Calculated properties

rhombohedral Cd₃Hg₂Se₄Te [R3m] by Stillinger-Weber (force field) → mean atomic volume 29 Å³/atom
monoclinic Gd₆GeTe₃Se₂ [C2/m] by GGA-PBEsol (remark: not the ground state) → aggregate compressional wave velocity VP 3.823 km/s, polycrystalline shear wave velocity 2.207 km/s, ΘD (elastic) 244.1 K